crystal, system, method, remark, result
gaseous SnCl3I⁺, "doublet, cation of: trichloroiodotin", ωB97X-D3(BJ), -, zero-point energy 0.117 eV; lowest normal-mode frequency (harmonic) 36 cm⁻¹; highest harmonic frequency 458 cm⁻¹
the gas-phase reaction TeHF → Te + HF, -, ωB97M(2)//PBE0-D3(BJ), not checked against measurements; the products need a change of spin, "ΔH^‡(298 K), single step 189.4 kJ/mol"